DFT results

Task: estimate the MACE-MPA-0 (machine-learned potential) result for monoclinic Ag3PdNi (P2/m).
Answer: atomic volume 16.1 Å³/atom

Q: What does r2SCAN+D3(BJ)-ATM give for orthorhombic Li2MgBr4 (Cmmm)?
A: The ε(0) is 9.0.

Task: estimate the HSE06+D3(BJ) result for monoclinic C2MgN2S2 (P21/c).
Answer: atomic volume 17.1 Å³/atom

Task: estimate the GAM result for CaCu2In (P4/mmm).
Answer: formation energy per atom 0.04 eV atom⁻¹